First-principles data

1. heavily phosphorus-doped silicon layer (2×10²⁰ cm⁻³, starting thickness 12 nm) on boron-doped material (1×10¹⁷ cm⁻³) after a 0.7 s hold at 950 °C: VASP (r2SCAN) with the Fermi model drive-in 4.74 nm, sheet resistance 658 Ω/sq, slope at the junction 0.477 nm/decade, active dopant at the surface 11.9 10¹⁹ cm⁻³